At the harmonic phonons in HSE06 (as a correction to r²SCAN's) level, NpMgLi3O6 [C2] (element: Np) shows a lowest HSE06 optical phonon frequency at Γ (negative if imaginary) of -16 1/cm, a highest Γ-point phonon frequency without LO-TO splitting (HSE06) of 778 1/cm, a lowest phonon frequency at cell-doubling wavevectors (HSE06, negative if imaginary) of -66 1/cm, a minimum phonon frequency ω_min from the HSE06 hybrid functional (negative if imaginary, otherwise 0) of -66 1/cm and a HSE06 maximum phonon frequency ω_max of 793 1/cm.